DFT results

Hf2TiNi3 [Pmmn] / DFT-r2SCAN / states at the Fermi level per eV per atom of its element (Hf 5d) 0.73 / states at the Fermi level per eV per atom of its element (Ti 3d) 0.81 / states at the Fermi level per eV per atom of its element (Ni 3d) 0.32
C32H16CuF12N8Sb2 [P-1] / r2SCAN+rVV10 / field gradient Vzz (Cu) -4.93 ×10²¹ V/m² / field gradient's asymmetry (Cu) 0.01 / quadrupole coupling size (Cu) 26.2 MHz / highest NQR line (Cu) 13.1 MHz / field gradient Vzz (Sb) -0.99 ×10²¹ V/m² / field gradient's asymmetry (Sb) 0.88
Ni9AlSn2 [P4/mmm] / DFT-r2SCAN / bulk modulus 190 GPa
CaLaGa3O7 [Cmm2] / DFT-r2SCAN / distance to the next valence band 0.01 eV
Sc5P2 [P-1] / DFT-r2SCAN / elastic constant (C24) 1.5 GPa / elastic constant (C25) -2.5 GPa / elastic constant (C26) -1.3 GPa / elastic constant (C34) -10.2 GPa / elastic constant (C35) 13.9 GPa / elastic constant (C36) -0.2 GPa
LaRhPd [Imma] / DFT-r2SCAN / electrons per atom (filled shells, La 5d) 2.2 / band centre from the Fermi level (filled shells, La 5d) -2.80 eV / electrons per atom (filled shells, La 4f) 0.2 / band centre from the Fermi level (filled shells, La 4f) -2.10 eV / electrons per atom (filled shells, Rh 4d) 8.3 / band centre from the Fermi level (filled shells, Rh 4d) -2.27 eV
K3U2TiS6 [C2/m] / DFT-r2SCAN / electrons per atom (filled shells, K 3p) 6.0 / band centre from the Fermi level (filled shells, K 3p) -15.20 eV / electrons per atom (filled shells, U 6d) 2.2 / electrons per atom (filled shells, U 5f) 3.0 / band centre from the Fermi level (filled shells, U 5f) -0.92 eV / electrons per atom (filled shells, Ti 3d) 2.7
ordered VW0.5Mo1.5 [Cmmm] / DFT-r2SCAN / elastic constant (C11) 383 GPa / elastic constant (C12) 159 GPa / elastic constant (C13) 223 GPa / elastic constant (C22) 458 GPa / elastic constant (C23) 157 GPa / elastic constant (C33) 393 GPa
CoPO4 [P21/c] / r2SCAN+U / distance to the next valence band of its spin 0.00 eV
LiSrYSe3 [C2/m] / r2SCAN+rVV10 shifted to the HSE06 gap / computed onset above band gap 0.65 eV / onset of direct absorption at 10 per μm 3.42 eV / direct absorption at 589 nm 0.00 per μm / efficiency of an ideal solar cell 0.5 μm thick by direct absorption 6.3 %
Cs2(SeH)I [P21/m] / r2SCAN+rVV10 / distance to the next valence band 0.00 eV
MgAg7Zn2Sb2 [Cmmm] / DFT-r2SCAN / colour CIELAB (L*) 84 / colour CIELAB (a*) 1 / colour CIELAB (b*) 0.00 / colour CIELAB (C*) 1